Relaxed structures from a DFT study of interstitial H in amorphous Al-Sn-Zn oxide (Al:Sn:Zn = 1:2:4)

They can include metastable forms and reference structures, such as a clean host or a free molecule. Learned potentials proposed many of the starting structures, and made any amorphous part.

A periodic cell (Al10O95Sn20Zn40), relaxed in r2SCAN:
165
Lattice="12.6635 0 0 0 12.6635 0 0 0 12.6635" pbc="T T T"
O 5.759 7.798 0.08
Sn 9.565 11.824 0.198
Zn 0.01 11.744 0.44
Al 10.822 5.777 0.51
Zn 3.423 11.832 0.497
O 0.37 2.156 0.711
Zn 2.584 8.481 0.68
Zn 6.15 4.069 0.788
O 3.111 2.476 0.867
O 1.585 4.871 0.908
O 4.646 5.308 0.896
O 1.695 12.291 1.23
O 9.275 5.162 1.306
Al 9.03 3.427 1.385
Al 6.503 11.165 1.4
O 7.865 7.577 1.593
O 10.859 8.628 1.567
O 11.038 11.89 1.551
O 8.059 11.982 1.623
O 4.973 12.005 1.766
Sn 3.295 4.29 1.946
O 10.493 2.602 1.967
O 7.423 3.309 2.013
O 1.629 7.531 2.072
Sn 1.59 1.387 2.17
O 11.681 6.03 2.176
Sn 5.938 7.891 2.175
O 4.04 8.306 2.16
Zn 0.341 4.45 2.384
Sn 12.472 8.062 2.542
O 6.585 9.803 2.645
Zn 9.295 8.665 2.759
Zn 8.232 5.779 2.925
O 4.846 3.622 2.999
O 1.889 3.273 3.063
O 0.311 9.882 3.116
Al 2.913 7.563 3.318
Zn 11.483 11.117 3.287
O 12.597 1.241 3.398
Al 4.541 12.564 3.399
O 3.028 0.777 3.511
Zn 6.508 2.622 3.537
O 3.378 5.861 3.493
Zn 8.77 12.244 3.461
O 6.377 6.501 3.647
O 9.647 10.392 3.588
Sn 10.953 2.453 3.917
O 9.397 7.061 3.86
O 5.825 0.931 4.066
O 12.123 4.125 4.066
O 9.483 4.223 4.145
Sn 10.89 5.737 4.17
O 9.421 1.162 4.442
O 12.219 7.343 4.361
Al 6.427 10.156 4.442
O 4.824 11.163 4.523
Sn 4.912 4.917 4.574
O 2.636 8.746 4.572
Zn 2.743 2.445 4.685
Zn 1.16 10.239 4.848
O 7.447 11.575 4.79
O 5.323 8.793 4.894
O 6.56 3.853 5.066
O 12.277 11.516 5.104
Zn 0.217 0.625 5.244
Al 3.842 9.753 5.44
Zn 9.374 10.204 5.473
O 3.71 3.747 5.614
Zn 8.258 4.324 5.748
O 7.638 9.188 5.666
Sn 6.49 7.416 5.823
Sn 6.263 0.119 5.882
O 11.459 1.958 5.921
O 1.734 1.439 6.038
O 2.641 11.01 6.011
O 4.863 6.275 6.094
O 10.983 6.009 6.229
O 7.973 6.215 6.261
O 1.371 6.576 6.258
O 10.657 8.907 6.335
Sn 12.386 7.735 6.353
Sn 9.684 1.236 6.62
Zn 9.467 7.377 6.586
O 9.799 11.775 6.633
Zn 2.991 0.122 6.66
Zn 3.15 6.968 6.706
O 4.735 0.987 6.816
Zn 11.636 10.866 6.828
O 7.661 1.109 6.936
O 0.513 9.544 6.909
O 9.342 3.336 7.087
O 3.698 8.866 7.123
Zn 4.435 2.951 7.168
O 5.845 11.204 7.194
Zn 11.03 4.329 7.284
Zn 1.008 2.457 7.52
Zn 7.29 9.927 7.571
Zn 2.237 10.094 7.778
Zn 0.914 5.667 7.906
O 6.506 8.034 7.882
O 2.728 3.137 8.13
O 0.047 3.994 8.125
O 12.392 7.281 8.356
O 9.149 7.668 8.533
O 10.285 0.893 8.645
Zn 6.78 1.739 8.587
Zn 4.832 8.663 8.626
Zn 9.636 11.704 8.62
O 3.288 12.034 8.629
O 0.892 0.897 8.748
Al 5.061 11.786 8.71
O 5.457 3.195 8.755
O 2.655 6.099 8.751
Zn 8.891 4.085 8.941
O 11.608 11.167 8.915
Al 7.567 7.139 9.024
Zn 12.446 9.272 9.044
O 8.226 10.574 9.148
O 7.369 5.435 9.208
O 10.525 4.976 9.311
Zn 10.743 6.852 9.341
O 6.1 0.223 9.537
O 1.72 9.33 9.553
Sn 2.912 4.266 9.672
O 5.315 10.305 9.721
Sn 11.922 0.375 9.859
O 7.843 2.815 9.896
Zn 2.503 7.595 9.98
Sn 2.416 0.545 10.062
Zn 12.033 4.111 10.15
Zn 9.161 9.208 10.151
Sn 6.291 4.13 10.33
O 11.064 8.596 10.261
O 4.469 7.855 10.361
O 7.523 8.011 10.623
Zn 7.084 11.556 10.559
O 12.06 2.258 10.692
O 4.456 4.905 10.712
O 2.757 2.454 10.759
O 1.251 4.739 10.881
O 0.936 12.16 10.969
Zn 1.567 10.299 11.203
O 3.784 0.09 11.483
Zn 7.775 1.754 11.539
Sn 5.113 9.363 11.509
O 8.325 12.605 11.53
O 11.093 0.204 11.843
O 6.015 2.715 11.921
O 2.422 7.081 11.922
O 7.02 5.212 12
Zn 4.375 6.384 11.974
Zn 4.313 1.868 12.063
O 9.639 9.991 12.051
Zn 1.574 3.102 12.223
Al 1.105 5.944 12.24
O 9.825 6.991 12.167
Sn 11.222 8.664 12.246
Sn 7.835 6.968 12.317
O 3.312 9.959 12.308
O 11.49 4.332 12.367
O 6.369 10.616 12.379
O 9.218 2.571 12.506
O 12.296 6.866 12.466
O 0.213 9.81 12.508
Sn 11.212 2.294 12.553

A periodic cell (Al10HO95Sn20Zn40, charge +1), relaxed in r2SCAN:
166
Lattice="12.6635 0 0 0 12.6635 0 0 0 12.6635" pbc="T T T"
O 5.752 7.808 0.08
O 11.59 4.294 0.217
Sn 9.621 11.837 0.212
Zn 3.478 11.845 0.503
Al 10.764 5.824 0.596
Zn 2.424 8.534 0.598
O 0.363 2.176 0.788
Zn 6.091 4.083 0.838
O 1.595 4.883 0.848
O 4.569 5.272 0.817
O 3.095 2.465 0.879
Zn 0.203 11.188 1.178
O 1.783 12.245 1.327
Al 8.982 3.431 1.367
O 9.252 5.163 1.437
Al 6.531 11.193 1.413
O 7.837 7.633 1.627
O 10.846 8.777 1.566
O 11.078 11.858 1.584
O 8.11 11.962 1.649
O 5.009 12.047 1.78
O 10.309 2.386 1.95
O 7.375 3.213 1.956
Zn 0.1 4.262 1.988
Sn 3.226 4.327 1.957
O 1.585 7.611 2.068
O 4.011 8.366 2.115
Sn 1.61 1.382 2.188
O 11.617 6.225 2.187
Sn 5.901 7.954 2.192
Sn 12.438 8.147 2.549
O 6.581 9.843 2.671
Zn 9.296 8.693 2.78
Zn 8.192 5.889 2.934
O 1.862 3.27 3.047
O 4.844 3.698 2.967
O 0.289 10.052 2.997
Al 2.89 7.634 3.28
O 12.574 1.221 3.407
Zn 11.38 11.247 3.445
Al 4.551 12.591 3.41
Zn 6.475 2.66 3.539
O 3.376 5.936 3.464
Zn 8.739 12.248 3.486
O 3.039 0.797 3.555
O 6.351 6.524 3.642
O 9.635 10.395 3.671
O 12.088 4.125 3.797
Sn 10.915 2.458 3.859
O 9.385 7.09 3.904
O 5.835 0.957 4.08
Sn 10.907 5.761 4.103
O 9.524 4.184 4.218
O 12.183 7.472 4.371
O 9.493 1.101 4.497
Sn 4.908 4.995 4.537
O 2.601 8.841 4.528
Al 6.421 10.178 4.466
O 4.828 11.196 4.554
Zn 2.729 2.509 4.654
Zn 1.181 10.325 4.801
O 7.446 11.592 4.824
O 5.304 8.805 4.887
O 6.513 3.866 5.098
O 12.321 11.583 5.153
Zn 0.246 0.72 5.257
Al 3.832 9.782 5.443
O 3.669 3.846 5.574
Zn 9.368 10.172 5.551
O 7.604 9.218 5.701
Zn 8.239 4.324 5.751
Sn 6.254 0.136 5.891
O 11.459 2.131 5.921
Sn 6.484 7.449 5.857
O 2.637 11.043 6.032
O 1.772 1.495 6.052
O 4.864 6.3 6.111
O 11.042 5.933 6.164
O 1.371 6.619 6.24
O 7.953 6.216 6.265
Sn 12.382 7.769 6.353
O 10.63 8.879 6.391
Sn 9.721 1.229 6.62
Zn 9.502 7.294 6.594
Zn 3.011 0.147 6.658
Zn 3.148 6.981 6.716
O 9.846 11.778 6.67
O 4.74 1.042 6.805
O 7.702 1.095 6.917
Zn 11.155 4.058 6.856
O 0.494 9.576 6.93
Zn 11.671 10.913 6.875
Zn 4.458 2.976 7.03
O 9.336 3.335 7.115
O 3.693 8.889 7.126
O 5.845 11.248 7.229
Zn 1.131 2.505 7.557
Zn 7.277 9.955 7.61
Zn 2.224 10.114 7.782
Zn 0.876 5.709 7.879
O 6.507 8.05 7.909
O 0.027 4.008 8.023
O 2.849 3.211 8.152
O 12.372 7.289 8.346
O 9.168 7.611 8.54
Zn 4.827 8.687 8.64
O 3.309 12.103 8.641
O 10.304 0.935 8.657
Zn 7.102 1.622 8.65
Zn 9.672 11.719 8.663
Al 5.07 11.814 8.748
O 0.896 0.985 8.778
O 5.505 3.024 8.776
O 2.604 6.157 8.758
Zn 9.03 4.112 8.949
Al 7.574 7.117 9.021
Zn 12.431 9.287 9.046
O 11.623 11.213 8.963
H 4.951 2.359 9.214
O 7.353 5.401 9.162
O 8.235 10.606 9.172
Zn 10.768 6.816 9.374
O 6.111 0.27 9.563
O 1.692 9.405 9.571
Sn 2.876 4.36 9.701
O 10.507 4.998 9.695
O 5.323 10.332 9.747
Sn 11.94 0.421 9.92
O 7.901 2.848 9.904
Zn 12.087 4.027 9.947
Zn 2.458 7.671 9.978
Sn 2.419 0.578 10.083
Zn 9.172 9.2 10.128
O 11.071 8.594 10.267
Sn 6.391 4.168 10.412
O 4.433 7.889 10.372
O 4.535 4.955 10.591
O 7.531 8.008 10.606
Zn 7.081 11.561 10.61
O 2.804 2.508 10.749
O 12.167 2.32 10.784
O 1.189 4.739 10.844
O 0.932 12.223 10.962
Zn 1.506 10.404 11.223
O 3.797 0.129 11.495
Sn 5.074 9.387 11.533
Zn 7.829 1.788 11.599
O 8.26 12.622 11.633
O 10.946 0.343 11.797
O 6.024 2.737 11.899
Zn 4.337 6.397 11.941
O 2.375 7.079 11.883
O 9.69 10.033 12.008
Zn 4.318 1.896 12.124
O 7.046 5.239 12.058
Zn 1.548 3.062 12.206
Al 1.058 5.943 12.207
Sn 11.213 8.646 12.249
Sn 7.785 7.04 12.341
O 9.774 7.026 12.265
O 3.284 9.999 12.298
O 9.246 2.795 12.396
O 12.229 6.829 12.414
O 6.359 10.611 12.404
Sn 11.194 2.281 12.599
O 0.345 9.63 12.604

A periodic cell (Al10HO95Sn20Zn40, charge +1), relaxed in HSE06:
166
Lattice="12.6635 0 0 0 12.6635 0 0 0 12.6635" pbc="T T T"
O 5.751 7.82 0.076
O 11.588 4.29 0.227
Sn 9.628 11.833 0.216
Zn 3.471 11.85 0.518
Al 10.767 5.821 0.603
Zn 2.43 8.521 0.602
O 0.364 2.168 0.779
Zn 6.094 4.079 0.828
O 4.555 5.25 0.801
O 3.089 2.473 0.881
O 1.597 4.883 0.854
Zn 0.203 11.18 1.184
O 1.773 12.258 1.337
Al 8.994 3.432 1.37
O 9.25 5.164 1.435
Al 6.531 11.191 1.417
O 7.829 7.642 1.607
O 10.867 8.755 1.57
O 11.072 11.846 1.585
O 8.115 11.942 1.647
O 5.014 12.046 1.79
O 7.383 3.207 1.943
O 10.32 2.394 1.956
Zn 0.097 4.264 1.992
Sn 3.227 4.326 1.955
O 1.588 7.612 2.081
O 4.017 8.355 2.112
Sn 1.611 1.393 2.185
O 11.623 6.216 2.191
Sn 5.904 7.965 2.178
Sn 12.445 8.128 2.557
O 6.571 9.839 2.677
Zn 9.311 8.69 2.775
Zn 8.182 5.908 2.92
O 1.872 3.272 3.04
O 4.846 3.711 2.952
O 0.287 10.028 3
Al 2.902 7.631 3.279
O 12.583 1.251 3.403
Zn 11.384 11.219 3.447
Al 4.556 12.593 3.417
O 3.046 0.804 3.538
Zn 6.468 2.661 3.526
O 3.383 5.933 3.456
Zn 8.732 12.243 3.489
O 6.337 6.545 3.611
O 9.633 10.393 3.675
O 12.083 4.124 3.802
Sn 10.915 2.462 3.86
O 9.396 7.077 3.885
O 5.837 0.955 4.09
Sn 10.905 5.753 4.098
O 9.544 4.175 4.223
O 12.172 7.463 4.369
O 9.504 1.103 4.497
Sn 4.918 5.001 4.518
O 2.619 8.836 4.527
Al 6.415 10.181 4.472
O 4.825 11.198 4.561
Zn 2.732 2.51 4.653
Zn 1.187 10.315 4.804
O 7.433 11.593 4.827
O 5.308 8.813 4.903
O 6.53 3.899 5.052
O 12.341 11.593 5.145
Zn 0.251 0.737 5.244
Al 3.836 9.781 5.451
O 3.703 3.84 5.555
Zn 9.365 10.162 5.551
Zn 8.246 4.333 5.743
O 7.594 9.224 5.718
Sn 6.255 0.134 5.895
O 11.449 2.125 5.915
Sn 6.474 7.463 5.871
O 1.782 1.492 6.059
O 4.865 6.307 6.081
O 2.647 11.031 6.051
O 11.036 5.93 6.151
O 7.937 6.233 6.243
O 1.357 6.627 6.242
Sn 12.364 7.758 6.344
O 10.626 8.868 6.384
Sn 9.722 1.228 6.613
Zn 9.497 7.285 6.6
Zn 3.018 0.141 6.679
Zn 3.142 6.977 6.694
O 9.854 11.785 6.657
O 4.751 1.045 6.796
Zn 11.158 4.05 6.845
O 7.708 1.085 6.912
O 0.483 9.557 6.891
Zn 11.682 10.922 6.858
Zn 4.447 2.977 7.037
O 9.334 3.327 7.112
O 3.698 8.873 7.13
O 5.844 11.263 7.243
Zn 1.144 2.505 7.568
Zn 7.266 9.961 7.628
Zn 2.201 10.057 7.759
Zn 0.87 5.719 7.879
O 6.504 8.044 7.917
O 0.028 4.012 8.017
O 2.847 3.25 8.154
O 12.35 7.298 8.329
O 9.161 7.6 8.54
O 10.32 0.928 8.643
Zn 7.094 1.628 8.642
Zn 9.688 11.713 8.645
Zn 4.832 8.695 8.652
O 3.327 12.157 8.665
O 0.895 1 8.805
O 5.503 3.026 8.783
O 2.588 6.155 8.773
Al 5.074 11.829 8.763
Zn 9.027 4.106 8.95
Al 7.574 7.11 9.024
Zn 12.411 9.279 9.043
O 11.635 11.218 8.954
H 4.949 2.367 9.22
O 7.343 5.399 9.164
O 8.251 10.605 9.18
Zn 10.76 6.813 9.377
O 6.129 0.269 9.571
O 1.673 9.397 9.563
Sn 2.872 4.37 9.71
O 10.509 4.991 9.682
O 5.315 10.341 9.759
Sn 11.938 0.423 9.921
O 7.888 2.854 9.906
Zn 12.086 4.015 9.937
Zn 2.451 7.668 9.993
Sn 2.41 0.585 10.1
Zn 9.169 9.194 10.147
O 11.066 8.586 10.285
Sn 6.388 4.17 10.411
O 4.423 7.91 10.384
O 4.536 4.957 10.574
O 7.546 7.989 10.612
Zn 7.095 11.565 10.619
O 2.798 2.513 10.74
O 12.139 2.313 10.785
O 1.194 4.738 10.851
O 0.927 12.222 10.95
Zn 1.495 10.4 11.216
O 3.775 0.143 11.51
Sn 5.059 9.399 11.542
Zn 7.837 1.795 11.601
O 8.262 12.623 11.662
O 10.944 0.343 11.799
O 6.019 2.747 11.886
Zn 4.345 6.394 11.938
O 2.37 7.071 11.891
O 7.036 5.253 12.047
O 9.707 10.033 12.026
Zn 4.311 1.908 12.121
Zn 1.554 3.073 12.216
Al 1.054 5.937 12.216
Sn 7.79 7.033 12.34
O 9.773 7.025 12.278
Sn 11.216 8.639 12.258
O 3.279 10 12.302
O 9.26 2.787 12.407
O 12.228 6.825 12.418
O 6.344 10.608 12.412
Sn 11.199 2.279 12.601
O 0.334 9.629 12.596

A periodic cell (Al10HO95Sn20Zn40, charge +1), relaxed in r2SCAN:
166
Lattice="12.6635 0 0 0 12.6635 0 0 0 12.6635" pbc="T T T"
O 5.778 7.831 0.08
O 11.659 4.308 0.239
Sn 9.624 11.841 0.221
Zn 3.462 11.809 0.515
Al 10.778 5.814 0.59
Zn 2.483 8.502 0.641
O 0.429 2.189 0.813
O 3.105 2.505 0.889
Zn 6.076 4.188 0.898
O 1.625 4.914 0.871
O 4.598 5.408 0.925
Al 8.949 3.371 1.163
Zn 0.204 11.203 1.191
O 1.785 12.261 1.35
O 9.24 5.102 1.356
Al 6.522 11.176 1.402
O 7.848 7.582 1.618
O 10.849 8.78 1.582
O 11.069 11.858 1.607
O 8.095 11.957 1.625
O 7.365 3.111 1.803
O 5.003 12.031 1.776
O 10.271 2.381 1.886
Zn 0.143 4.316 2.022
Sn 3.243 4.352 1.982
O 1.596 7.6 2.101
O 4.022 8.344 2.143
Sn 1.629 1.398 2.224
O 11.61 6.231 2.194
Sn 5.914 7.92 2.187
Sn 12.45 8.157 2.555
O 6.592 9.826 2.665
Zn 9.294 8.695 2.792
O 4.893 3.709 2.926
Zn 8.238 5.849 2.907
O 0.296 10.062 3.009
O 1.892 3.28 3.083
Al 2.902 7.617 3.316
O 12.538 1.25 3.401
Al 4.554 12.588 3.401
Zn 6.524 2.637 3.462
O 3.382 5.917 3.518
Zn 11.371 11.225 3.454
Zn 8.705 12.252 3.462
O 3.044 0.793 3.579
O 6.379 6.528 3.658
O 9.615 10.409 3.686
Sn 10.869 2.489 3.811
O 12.088 4.127 3.808
O 9.387 7.085 3.892
O 5.84 0.959 4.056
Sn 10.924 5.784 4.117
O 9.534 4.216 4.197
O 9.395 1.165 4.438
O 12.195 7.488 4.386
Sn 4.955 4.969 4.54
O 2.605 8.839 4.541
Al 6.434 10.177 4.466
O 4.841 11.202 4.55
Zn 2.732 2.504 4.705
Zn 1.19 10.336 4.806
O 7.453 11.601 4.845
O 5.315 8.813 4.902
O 6.612 3.889 4.965
O 12.3 11.572 5.167
Zn 0.168 0.732 5.256
Al 3.838 9.776 5.456
O 3.779 3.773 5.579
Zn 9.36 10.235 5.578
Zn 8.255 4.383 5.735
O 7.624 9.224 5.702
Sn 6.205 0.136 5.88
O 11.371 2.11 5.916
Sn 6.499 7.451 5.852
O 1.712 1.485 6.049
O 2.641 11.042 6.022
O 4.894 6.282 6.112
O 11.035 5.96 6.172
O 7.984 6.245 6.288
O 1.386 6.599 6.255
Sn 12.409 7.765 6.378
O 10.654 8.94 6.394
Sn 9.567 1.296 6.54
Zn 2.981 0.156 6.639
Zn 9.516 7.356 6.603
Zn 3.173 6.945 6.742
O 9.846 11.91 6.718
O 4.707 1.047 6.826
Zn 11.129 4.075 6.85
O 7.592 1.147 6.944
Zn 11.678 10.92 6.898
O 0.509 9.573 6.974
O 9.31 3.354 7.101
O 3.688 8.874 7.128
Zn 4.427 3.013 7.171
O 5.814 11.225 7.198
Zn 1.046 2.473 7.568
Zn 7.261 9.966 7.621
Zn 2.248 10.125 7.803
Zn 0.928 5.657 7.895
O 6.518 8.062 7.906
O 12.632 4.002 8.021
O 2.701 3.3 8.08
O 12.395 7.257 8.359
Zn 6.667 1.768 8.593
O 9.199 7.651 8.55
Zn 4.817 8.646 8.638
O 3.282 12.038 8.618
Zn 9.659 11.744 8.699
Al 5.052 11.772 8.727
O 0.886 0.936 8.775
O 5.377 3.25 8.826
O 2.667 6.128 8.761
Zn 8.987 4.2 8.911
O 10.175 0.963 9.041
Al 7.601 7.172 9.028
O 11.615 11.229 8.951
Zn 12.455 9.273 9.05
O 7.4 5.467 9.198
O 8.226 10.612 9.174
Zn 10.782 6.812 9.39
O 6.074 0.229 9.542
O 1.71 9.379 9.589
Sn 2.99 4.301 9.691
O 10.505 4.986 9.708
O 5.303 10.296 9.717
O 7.853 2.853 9.787
Sn 11.987 0.382 9.985
Zn 12.105 4.024 9.959
Zn 2.477 7.637 9.975
Sn 2.439 0.533 10.059
Zn 9.193 9.235 10.144
Sn 6.358 4.177 10.332
O 11.093 8.601 10.275
O 4.457 7.861 10.383
O 7.547 8.036 10.623
Zn 7.081 11.64 10.627
Zn 9.006 1.569 10.658
O 2.793 2.451 10.724
O 12.243 2.317 10.819
O 1.249 4.724 10.844
O 4.508 4.911 10.78
O 0.965 12.179 10.974
Zn 1.535 10.348 11.252
O 3.792 0.069 11.492
Sn 5.106 9.386 11.512
O 8.355 0.002 11.572
O 10.995 0.353 11.848
O 5.914 2.748 11.94
O 2.372 7.096 11.895
O 7.041 5.199 12.032
Zn 4.325 6.435 11.982
O 9.713 10.037 12.019
Zn 4.21 1.842 12.114
H 6.653 2.131 12.06
O 9.364 2.744 12.209
Zn 1.557 3.083 12.178
Al 1.073 5.934 12.198
Sn 7.795 7.004 12.324
O 9.788 7.021 12.263
Sn 11.226 8.643 12.26
O 3.313 9.97 12.316
O 12.242 6.826 12.416
O 6.372 10.647 12.374
Sn 11.288 2.294 12.648
O 0.343 9.638 12.635

A periodic cell (Al10HO95Sn20Zn40, charge +1), relaxed in HSE06:
166
Lattice="12.6635 0 0 0 12.6635 0 0 0 12.6635" pbc="T T T"
Sn 11.293 2.302 0.006
O 5.772 7.839 0.072
O 11.652 4.316 0.245
Sn 9.641 11.832 0.237
Zn 3.449 11.817 0.524
Al 10.776 5.817 0.605
Zn 2.498 8.484 0.645
O 0.421 2.218 0.849
O 3.092 2.504 0.894
Zn 6.079 4.18 0.863
O 1.627 4.915 0.877
O 4.573 5.361 0.88
Al 8.954 3.378 1.17
Zn 0.2 11.195 1.212
O 9.23 5.108 1.362
Al 6.517 11.174 1.4
O 1.77 12.279 1.358
O 7.838 7.595 1.593
O 10.867 8.759 1.59
O 11.057 11.833 1.636
O 8.095 11.933 1.615
O 7.364 3.11 1.782
O 5.001 12.026 1.78
O 10.281 2.399 1.891
Zn 0.145 4.311 2.019
Sn 3.241 4.346 1.975
O 1.599 7.604 2.115
O 4.03 8.333 2.137
Sn 1.636 1.409 2.23
O 11.609 6.227 2.203
Sn 5.919 7.94 2.171
Sn 12.457 8.139 2.565
O 6.58 9.828 2.67
Zn 9.312 8.686 2.794
O 4.888 3.723 2.915
Zn 8.217 5.874 2.893
O 0.295 10.034 3.029
O 1.91 3.28 3.086
Al 2.915 7.615 3.314
O 12.551 1.278 3.401
Zn 6.509 2.64 3.443
Zn 8.692 12.229 3.447
Al 4.556 12.59 3.401
O 3.391 5.915 3.5
Zn 11.373 11.187 3.475
O 3.05 0.796 3.57
O 6.361 6.556 3.623
O 9.607 10.4 3.701
Sn 10.888 2.502 3.798
O 12.094 4.136 3.806
O 9.392 7.067 3.879
O 5.843 0.955 4.055
Sn 10.922 5.775 4.115
O 9.566 4.198 4.212
O 9.395 1.17 4.38
O 12.172 7.483 4.386
Sn 4.958 4.979 4.519
O 2.629 8.829 4.544
Al 6.434 10.18 4.475
O 4.844 11.212 4.561
Zn 2.74 2.509 4.714
Zn 1.184 10.31 4.839
O 7.445 11.603 4.85
O 6.63 3.934 4.907
O 5.321 8.826 4.918
Zn 0.173 0.747 5.246
O 12.306 11.587 5.173
Al 3.843 9.774 5.467
O 3.812 3.774 5.569
Zn 9.355 10.231 5.588
Zn 8.258 4.398 5.723
O 7.616 9.23 5.721
Sn 6.185 0.123 5.874
O 11.343 2.103 5.883
Sn 6.486 7.466 5.865
O 2.654 11.031 6.042
O 1.716 1.484 6.06
O 4.889 6.296 6.078
O 11.026 5.952 6.163
O 7.967 6.263 6.265
O 1.363 6.603 6.251
Sn 9.528 1.301 6.431
Sn 12.39 7.762 6.366
O 10.649 8.942 6.398
Zn 9.512 7.351 6.606
Zn 2.983 0.149 6.658
Zn 3.156 6.947 6.714
O 9.848 11.957 6.715
O 4.706 1.044 6.805
Zn 11.127 4.055 6.84
O 7.585 1.139 6.905
O 0.516 9.557 6.897
Zn 11.692 10.935 6.899
O 9.302 3.324 7.082
O 3.692 8.857 7.134
Zn 4.437 3.017 7.174
O 5.81 11.232 7.211
Zn 1.077 2.47 7.592
Zn 7.252 9.973 7.645
Zn 2.229 10.078 7.787
Zn 0.901 5.669 7.887
O 6.518 8.056 7.914
O 12.636 3.994 8.012
O 2.724 3.317 8.099
O 12.37 7.283 8.339
O 9.196 7.644 8.546
Zn 6.708 1.752 8.591
Zn 4.825 8.65 8.648
O 3.298 12.081 8.645
Al 5.056 11.781 8.743
Zn 9.68 11.775 8.696
O 0.884 0.953 8.82
O 5.449 3.24 8.78
O 2.627 6.131 8.772
Zn 8.984 4.176 8.905
O 11.639 11.224 8.938
Al 7.607 7.163 9.027
Zn 12.426 9.273 9.055
O 10.214 0.94 9.165
O 7.406 5.461 9.187
O 8.256 10.616 9.175
Zn 10.774 6.806 9.388
O 6.105 0.218 9.544
O 1.682 9.375 9.579
Sn 2.948 4.324 9.704
O 10.514 4.972 9.665
O 5.296 10.299 9.729
O 7.864 2.848 9.812
Sn 11.999 0.377 10.03
Zn 12.095 3.993 9.951
Zn 2.459 7.638 9.988
Sn 2.438 0.545 10.076
Zn 9.193 9.231 10.158
Sn 6.359 4.173 10.3
O 11.084 8.585 10.298
O 4.436 7.882 10.393
O 7.564 8.015 10.624
Zn 7.105 11.637 10.639
Zn 9.021 1.566 10.698
O 2.781 2.466 10.724
O 4.514 4.92 10.71
O 12.263 2.315 10.861
O 1.237 4.732 10.852
O 0.974 12.177 10.976
Zn 1.523 10.339 11.251
O 3.777 0.09 11.506
Sn 5.085 9.395 11.52
O 8.377 12.649 11.6
O 11.028 0.354 11.91
O 5.905 2.759 11.906
O 2.365 7.086 11.9
H 6.638 2.14 12.02
O 7.024 5.215 12.003
Zn 4.333 6.42 11.957
O 9.735 10.038 12.038
Zn 4.199 1.864 12.113
O 9.383 2.75 12.227
Zn 1.538 3.081 12.182
Al 1.063 5.932 12.214
Sn 7.798 6.996 12.319
O 9.784 7.017 12.277
Sn 11.226 8.637 12.274
O 3.305 9.972 12.32
O 12.24 6.831 12.431
O 6.353 10.639 12.379
O 0.324 9.645 12.63
